Crystal  Theory  Remark  Thermochemical threshold energy at 0 K [eV]
the gas-phase dissociative electron attachment e⁻ + BMe(NEtMe) → B(NEtMe) + CH3⁻  ωB97M-V//ωB97X-D3(BJ)  not checked against measurements  2.77
reaction YCl3(AsH3)(g) + e⁻ → YCl2(AsH3)⁺(g) + Cl⁻(g) + e⁻  ωB97M-V//ωB97X-D3(BJ)  not checked against measurements  7.74
dissociative electron attachment to gas-phase CCl2Br2 yielding Br⁻ and CCl2Br  ωB97M-V//ωB97X-D3(BJ)  not checked against measurements  -1.03
the gas-phase ion-pair formation e⁻ + SiCpF3 → SiCpF2⁺ (rearranged) + F⁻ + e⁻  ωB97M-V//ωB97X-D3(BJ)  not checked against measurements  10.21
gas-phase dissociative electron attachment e⁻ + GeCl3(NHMe) → GeCl2(NHMe)⁻ + Cl  B2GP-PLYP-D3(BJ)//ωB97X-D3(BJ)  not checked against measurements  0.79
process e⁻ + Se(SiH3) → Se⁻ + SiH3 (DEA, gas phase)  B2GP-PLYP-D3(BJ)//ωB97X-D3(BJ)  not checked against measurements  1.19
the gas-phase dissociative ionization e⁻ + GaEtCl2 → GaCl2 + C2H5⁺ + 2 e⁻  ωB97M-V//ωB97X-D3(BJ)  not checked against measurements  11.02
the gas-phase dissociative electron attachment e⁻ + SiHClBrI → SiHBrI⁻ + Cl  PBE0-D3(BJ)//ωB97X-D3(BJ)  not checked against measurements  1.87
gas-phase dissociative electron attachment e⁻ + WO2(OMe) → WO(OMe) + O⁻  ωB97M-V//ωB97X-D3(BJ)  not checked against measurements  5.67
dissociative electron ionization of gaseous Ru(allyl) to the allyl cation, a neutral ruthenium atom and 2 electrons  B2GP-PLYP-D3(BJ)//ωB97X-D3(BJ)  not checked against measurements; an atom's spin-orbit lowering may be too small  10.85
the gas-phase dissociative ionization e⁻ + CoS → Co⁺ + S + 2 e⁻  B2GP-PLYP-D3(BJ)//ωB97X-D3(BJ)  not checked against measurements  10.50
gas-phase dissociative ionization e⁻ + SiF(OMe)2 → Si(OMe)2 + F⁺ + 2 e⁻  PBE0-D3(BJ)//ωB97X-D3(BJ)  not checked against measurements  21.96
gas-phase dissociative electron attachment e⁻ + AlBr3(SMe2) → AlBr3⁻ + Me2S  CCSD(T)//ωB97X-D3(BJ)  not checked against measurements  -0.28
the gas-phase dissociative electron attachment e⁻ + ReOCl → ReO + Cl⁻  CCSD(T)//ωB97X-D3(BJ)  not checked against measurements; some of this molecule's thresholds have a large triples correction; a ground state's spin is unsure; lacks the spin-orbit correction  0.97
gas-phase BH2⁺ production via e⁻ + BH2(OH) → BH2⁺ + OH + 2e⁻  r²SCAN-D4//ωB97X-D3(BJ)  not checked against measurements  14.80
gas-phase dissociative ionization e⁻ + Y(EtCp) → Y + EtCp⁺ + 2 e⁻  r²SCAN-D4//ωB97X-D3(BJ)  not checked against measurements; a ground state's spin is unsure; an atom's spin-orbit lowering may be too small  11.38
H⁻ + Y channel in DEA to gaseous YH  ωB97M-V//ωB97X-D3(BJ)  not checked against measurements; an atom's spin-orbit lowering may be too small  2.03
the gas-phase dissociative electron attachment e⁻ + WF5(OH) → WF5 + OH⁻  r²SCAN-D4//ωB97X-D3(BJ)  not checked against measurements  2.78
gas-phase dissociative electron attachment e⁻ + GeMeCl3 → GeMeCl2⁻ + Cl  ωB97M-V//ωB97X-D3(BJ)  not checked against measurements  1.10
gas-phase dissociative ionization e⁻ + ZrCp(NMe2)2 → Zr(NMe2)2 + Cp⁺ + 2 e⁻  ωB97M-V//ωB97X-D3(BJ)  not checked against measurements; a ground state's spin is unsure; spin-contaminated  12.82
non-resonant production of the Mo⁺/I⁻ ion pair by electron impact on gaseous MoI  ωB97M-V//ωB97X-D3(BJ)  not checked against measurements  6.56
gas-phase dissociative electron attachment e⁻ + AuMe(C2H4) → AuMe⁻ + C2H4  ωB97M-V//ωB97X-D3(BJ)  not checked against measurements  0.67
dissociative electron attachment to gas-phase SnHCl2 yielding Cl⁻ and SnHCl  ωB97M-V//ωB97X-D3(BJ)  not checked against measurements  -1.13
gas-phase reaction e + SbO → Sb⁺ + O + 2e  B2GP-PLYP-D3(BJ)//ωB97X-D3(BJ)  not checked against measurements; an atom's spin-orbit lowering may be too small  12.87
dissociative electron attachment to gas-phase CFClBrI yielding CFBrI⁻ + Cl  r²SCAN-D4//ωB97X-D3(BJ)  not checked against measurements  0.59
gas-phase dissociative electron attachment e⁻ + SnMeBr2 → SnBr2 + CH3⁻  CCSD(T)//ωB97X-D3(BJ)  not checked against measurements  0.92
reaction SnHCl3(g) + e⁻ → SnHCl2⁺(g) + Cl⁻(g) + e⁻  CCSD(T)//ωB97X-D3(BJ)  not checked against measurements  8.45
reaction AlHCl(g) + e⁻ → AlCl⁺(g) + H⁻(g) + e⁻  r²SCAN-D4//ωB97X-D3(BJ)  not checked against measurements  10.04
gas-phase dissociative electron attachment e⁻ + Ga(OiPr) → Ga + OiPr⁻  CCSD(T)//ωB97X-D3(BJ)  not checked against measurements  2.41
gas-phase dissociative ionization e⁻ + InMe2(CH2Ph) → InMe2⁺ + CH2Ph + 2 e⁻  B2GP-PLYP-D3(BJ)//ωB97X-D3(BJ)  not checked against measurements; spin-contaminated  8.19
gas-phase dissociative ionization e⁻ + IrCp(CO)(SMe2) → Ir(CO)(SMe2) + Cp⁺ + 2 e⁻  ωB97M-V//ωB97X-D3(BJ)  not checked against measurements  11.83
reaction TeOBr(g) + e⁻ → TeBr⁺(g) + O⁻(g) + e⁻  r²SCAN-D4//ωB97X-D3(BJ)  not checked against measurements  10.90